First-principles data

PbZrTi2O7 (P21/m), cell parameters taken from PbHf2ZrO7 / GGA-PBEsol / mean electron effective mass 3.46 electron masses
RaSb2O6 (P-31m) / LAK / mean electron effective mass 0.37 electron masses
Cs4Au2AsP (Amm2), -0.8% uniaxial strain along [100] / TASK / mean electron effective mass 0.44 electron masses
Na2PtF6 (P-3m1) / GGA-PBEsol (remark: doubtful) / mean electron effective mass 1.73 electron masses
Li2O8IBr (I-4m2) / GGA-PBEsol / mean electron effective mass 0.83 electron masses
PbTiAs2O8 (C2/m) / r²SCAN / mean electron effective mass 1.27 electron masses
C4Br4S3 (P-1), under biaxial strain of +0.75% in the (010) plane / rVV10 (remark: doubtful) / mean electron effective mass 1.49 electron masses
HgBeS2 (R3m) / PBEsol+D3(BJ) / mean electron effective mass 0.14 electron masses
SrIn2O4 (I4/mmm) / PBEsol+D3(BJ) / mean electron effective mass 0.19 electron masses
SrTa4O11 (P6322), [1-100] axis strained uniaxially by -1% / GGA-PBEsol / mean electron effective mass 4.16 electron masses
VCoSi (R-3m) / HSE (remark: doubtful) / mean electron effective mass 3.09 electron masses
LiUO3 (R-3c) / GGA-PBEsol (remark: doubtful: the gap is so narrow that the bands may be inverted) / mean electron effective mass 2.47 electron masses
ScGa2YN4 (Pmm2) / GGA-PBEsol / mean electron effective mass 0.26 electron masses
TeAsI (C2/m) / SCAN / mean electron effective mass 0.24 electron masses
RbNaMnH6 (F-43m), cell parameters taken from KNaMnH6 / TASK / mean electron effective mass 0.79 electron masses
fcc Ar (Fm-3m) / rVV10 / mean electron effective mass 0.53 electron masses [experiment: electron mass = 0.45 m_e (solid, from Wannier series of methyl iodide impurity, impurity absorption spectra)]